## orthorhombic ZrAl (space group Cmcm), C$_{\mathrm{i}}$-V$_{\mathrm{Al}}$, in a hole beside the vacant site
r²SCAN results
remark: not checked against measurements
formation energy relative to that of off-center C on Al's site: -0.17 eV
formation energy relative to that of C's most stable site (extreme Zr-rich limit, where a native defect costs no energy): 1.39 eV
formation energy relative to that of C's most stable site (extreme Al-rich limit, where a native defect costs no energy): 2.73 eV
formation energy relative to that of C's most stable site (chemical potentials midway between their two extremes): 2.06 eV